Zn2Sn2Sb3P [C2, No. 5] by PET-OMAD-S (machine-learned potential) -> transverse speed of sound in a polycrystal 2.023 km/s, elastic Debye temperature 220.4 K
Sc6Co2Ni3Pt [I4mm, No. 107] by PET-OMat-S (machine-learned potential) -> transverse speed of sound in a polycrystal 2.493 km/s, elastic Debye temperature 330.3 K
CaHN [Pnma] by PBEsol -> transverse speed of sound in a polycrystal 3.893 km/s, elastic Debye temperature 576.9 K
Ga2Al3As4P [R3m, No. 160] by PBEsol -> transverse speed of sound in a polycrystal 3.209 km/s, elastic Debye temperature 377.4 K
MgCd4SSe4 [Imm2, No. 44] by PBEsol -> transverse speed of sound in a polycrystal 1.763 km/s, elastic Debye temperature 197.2 K
AgCuIn2Se3S [P1] by MACE-MPA-0 (machine-learned potential) -> transverse speed of sound in a polycrystal 1.683 km/s, elastic Debye temperature 189.8 K
CsRb3Mg4Bi4 [I4mm] by MACE-MPA-0 (machine-learned potential) -> transverse speed of sound in a polycrystal 1.509 km/s, elastic Debye temperature 148.8 K
Cs6Ag3AuI2 [I4mm, No. 107] by MACE-MPA-0+D3(BJ) (machine-learned potential) -> transverse speed of sound in a polycrystal 1.188 km/s, elastic Debye temperature 112.1 K
Y5ScWO12 [P1, No. 1] by PET-MAD-S 1.6 (machine-learned potential) -> transverse speed of sound in a polycrystal 3.509 km/s, elastic Debye temperature 493.6 K
KGaSn [P63/mmc, No. 194] by PBEsol -> transverse speed of sound in a polycrystal 2.007 km/s, elastic Debye temperature 207.2 K
LiAuS [Cmcm, No. 63] by r2SCAN (remark: doubtful: it relaxed to a cell whose proportions differ from the given one's by over 8%) -> transverse speed of sound in a polycrystal 1.198 km/s, elastic Debye temperature 146.5 K
Fr2Li3IBr4 [Cm, No. 8] by PET-MAD-S 1.6+D3(BJ) (machine-learned potential) -> transverse speed of sound in a polycrystal 1.323 km/s, elastic Debye temperature 137.2 K
Ga2AlP2As [I-4m2, No. 119] by PBEsol -> transverse speed of sound in a polycrystal 3.440 km/s, elastic Debye temperature 412.1 K
ordered MoAs1.75P0.25 [P3m1, No. 156] by PET-OMAD-S (machine-learned potential) -> transverse speed of sound in a polycrystal 2.257 km/s, elastic Debye temperature 287.1 K
InBiSbTe [P-1, No. 2] by PET-OMat-S (machine-learned potential) -> transverse speed of sound in a polycrystal 1.330 km/s, elastic Debye temperature 136.5 K
Be2HgZnSe4 [Cm, No. 8] by PBEsol -> transverse speed of sound in a polycrystal 2.240 km/s, elastic Debye temperature 270.3 K
PtPd2Cu [Cmmm, No. 65] by HSE06 -> transverse speed of sound in a polycrystal 2.164 km/s, elastic Debye temperature 298.6 K
In4AlPAs4 [Imm2] by PBEsol -> transverse speed of sound in a polycrystal 2.414 km/s, elastic Debye temperature 269.1 K
In2Al2AsSb3 [P-4m2, No. 115] by HSE06 -> transverse speed of sound in a polycrystal 2.446 km/s, elastic Debye temperature 259.4 K
MgCo5 [P-62m, No. 189] by PBEsol -> transverse speed of sound in a polycrystal 2.878 km/s, elastic Debye temperature 427.6 K
InGa4Al3As8 [R3m] by PBEsol -> transverse speed of sound in a polycrystal 2.852 km/s, elastic Debye temperature 330.1 K
V2AgPd5 [I4/mmm] by PBEsol (remark: not the ground state) -> transverse speed of sound in a polycrystal 2.864 km/s, elastic Debye temperature 391.2 K
Eu2Cu2SiGe [P-6m2] by PBEsol -> transverse speed of sound in a polycrystal 2.290 km/s, elastic Debye temperature 279.0 K
AlGeP [R3m, No. 160] by PBEsol -> transverse speed of sound in a polycrystal 3.692 km/s, elastic Debye temperature 440.8 K
CdPbSe2 [C2/m, No. 12] by PBEsol -> transverse speed of sound in a polycrystal 1.801 km/s, elastic Debye temperature 204.4 K
NaAgS [Cmme, No. 67] by PBEsol -> transverse speed of sound in a polycrystal 1.385 km/s, elastic Debye temperature 162.6 K
ordered AlAs0.8Sb0.2 [I-4, No. 82] by PBEsol -> transverse speed of sound in a polycrystal 3.098 km/s, elastic Debye temperature 355.9 K
ZnGa2Se2S2 [C2] by PET-OMat-S+D3(BJ) (machine-learned potential) -> transverse speed of sound in a polycrystal 2.519 km/s, elastic Debye temperature 297.1 K
NaLi3Sr2O4 [Cm, No. 8] by PBEsol -> transverse speed of sound in a polycrystal 3.412 km/s, elastic Debye temperature 482.8 K
Si2Te3S [C2] by PET-MAD-S 1.6 (machine-learned potential) -> transverse speed of sound in a polycrystal 1.832 km/s, elastic Debye temperature 191.8 K
Li2ZnBrCl3 [Cm, No. 8] by SG4 -> transverse speed of sound in a polycrystal 1.574 km/s, elastic Debye temperature 181.3 K
Cs2Y2MgCdSe6 [Amm2, No. 38] by PBEsol -> transverse speed of sound in a polycrystal 1.789 km/s, elastic Debye temperature 189.0 K